Computed values

triclinic Si4O7(O2) (P1, #1), ISPIN = 1 by r²SCAN -> density 2.21 g/cm3, cohesive energy (E_coh) 6.06 eV/atom
rhombohedral Li3TaMoN4 (lithium tantalum molybdenum nitride) (R3m, #160), (0001) face by r²SCAN -> γ_surf 0.32 J/m^2
rhombohedral Ba-Sr-Cu compound Ba2Sr2Cu15 (R-3m, #166) by GGA-PBE -> V/N 20.2 A^3/atom
(0001)-oriented trigonal Au-In-Pb compound Au3InPb surface (P-3m1, #164) by r²SCAN+rVV10 -> WF 3.65 eV